DFT results

Q: What does r2SCAN meta-GGA give for the gold interstitial (Au_{i}) in B4C (space group Cm) (remark: the spin is unsure; a lower state may be missing)?
A: The number of unpaired electrons in the +2 charge state is 1, the number of unpaired electrons in the +1 charge state is 0.0, the number of unpaired electrons in the -1 charge state is 0.0, the number of unpaired electrons in the -2 charge state is 1 and the number of unpaired electrons in the -3 charge state is 0.0.

Task: estimate the r2SCAN meta-GGA result for Ce on Zr's site in HfZrO4 (space group Cmmm).
Answer: number of unpaired electrons in the 0 charge state 0.0, number of unpaired electrons in the -1 charge state 1 and on-site magnetic moment of Ce in the -1 charge state, integrated over the PAW sphere 0.95 μ_B

Task: estimate the r2SCAN meta-GGA result for carbon substituting for aluminum (CAl) in ordered Ga0.25Al0.75P (space group P-43m) (ordered alloy).
Answer: number of unpaired electrons in the +1 charge state 0.0, number of unpaired electrons in the 0 charge state 1, number of unpaired electrons in the -1 charge state 0.0 and on-site magnetic moment of C in the 0 charge state, integrated over the PAW sphere 0.30 μ_B

Q: What does r2SCAN meta-GGA give for Sn on Zn's site in MgZnO2 (space group Pmc21) (an ordered alloy)?
A: The number of unpaired electrons in the +2 charge state is 0.0, the number of unpaired electrons in the +1 charge state is 1, the number of unpaired electrons in the 0 charge state is 0.0 and the on-site magnetic moment of Sn in the +1 charge state, integrated over the PAW sphere is 0.18 μ_B.

Q: What does r2SCAN meta-GGA give for interstitial Ni in B-Nb2O5 (space group C2/c) (remark: a lower state may be missing)?
A: The number of unpaired electrons in the +4 charge state is 0.0, the number of unpaired electrons in the +3 charge state is 1, the number of unpaired electrons in the +2 charge state is 2, the number of unpaired electrons in the +1 charge state is 1, the number of unpaired electrons in the 0 charge state is 0.0 and the on-site magnetic moment of Ni in the +3 charge state, integrated over the PAW sphere is 0.82 μ_B.

Q: What does r2SCAN meta-GGA give for the palladium interstitial (Pd_{i}) in zinc blende AlP (space group F-43m) (remark: the spin is unsure; a lower state may be missing)?
A: The number of unpaired electrons in the +1 charge state is 1 and the number of unpaired electrons in the 0 charge state is 0.0.

Q: What does r2SCAN+rVV10 give for interstitial Pd in MgZnSe2 (space group P-4m2) (an ordered alloy) (remark: the spin is unsure; a lower state may be missing)?
A: The number of unpaired electrons in the +1 charge state is 1, the number of unpaired electrons in the 0 charge state is 0.0 and the on-site magnetic moment of Pd in the +1 charge state, integrated over the PAW sphere is 0.54 μ_B.

Task: estimate the r2SCAN+rVV10 result for lanthanum substituting for molybdenum (LaMo) in 2H-MoTe2 (space group P63/mmc) (remark: the spin is unsure).
Answer: number of unpaired electrons in the -2 charge state 1, number of unpaired electrons in the -3 charge state 0.0 and on-site magnetic moment of La in the -2 charge state, integrated over the PAW sphere 0.02 μ_B

Q: What does r2SCAN meta-GGA give for P on Se's site in Zn4SeS3 (space group P-43m) (an ordered alloy) (remark: the spin is unsure)?
A: The number of unpaired electrons in the 0 charge state is 1 and the number of unpaired electrons in the -1 charge state is 0.0.

Task: estimate the r2SCAN meta-GGA result for palladium substituting for aluminum (PdAl) in ordered Ga0.875Al0.125As (space group F-43m) (ordered alloy) (remark: the spin is unsure).
Answer: number of unpaired electrons in the 0 charge state 1, number of unpaired electrons in the -1 charge state 2, on-site magnetic moment of Pd in the 0 charge state, integrated over the PAW sphere 0.27 μ_B and on-site magnetic moment of Pd in the -1 charge state, integrated over the PAW sphere 0.60 μ_B

Q: What does r2SCAN meta-GGA give for interstitial Ti in alpha-Al2O3 (space group R-3c) (remark: the spin is unsure; a lower state may be missing)?
A: The number of unpaired electrons in the -2 charge state is 2 and the on-site magnetic moment of Ti in the -2 charge state, integrated over the PAW sphere is 1.32 μ_B.

Task: estimate the r2SCAN meta-GGA result for In on Ti's site in tetragonal BaTiO3 (space group P4mm) (remark: the perfect host is probably unstable at 0 K).
Answer: number of unpaired electrons in the +1 charge state 0.0, number of unpaired electrons in the 0 charge state 1 and number of unpaired electrons in the -1 charge state 0.0